Computed values

| Formula | Case | Functional | Remark | Lower limit of log10 of the uptake-rate ratio Mo(110)/SiO₂ at 250 °C | Lower limit of log10 of the uptake-rate ratio Mo(110)/SiO₂ at 400 °C | Lower limit of log10 of the uptake-rate ratio Mo(110)/SiO₂ at 550 °C | Upper end of the range of log10(rate on Mo(110) / rate on SiO₂) for uptake at 250 °C | Upper end of the range of log10(rate on Mo(110) / rate on SiO₂) for uptake at 400 °C | Upper end of the range of log10(rate on Mo(110) / rate on SiO₂) for uptake at 550 °C |
|---|---|---|---|---|---|---|---|---|---|
| bare Mo(110) vs. a-SiO₂ (4.1 OH/nm²) | initial uptake of MoOF4 after the inhibitor aniline (100 Pa; a full layer wherever it stays), precursor supplied at 10 Pa | transition-state theory on optB88-vdW//r²SCAN+rVV10 (no better than guessing on published processes) | r2SCAN+rVV10 missed its lab check on sticking probabilities; first steps on ideal surfaces, not a film's selectivity; one patch of a glass that a learned potential made; the limits are for a further step that takes 1 s or no time; the slab has a lower form; this approach missed its lab check on selectivity | -3.6 | -5.9 | -5.0 | 0.1 | -0.8 | -0.6 |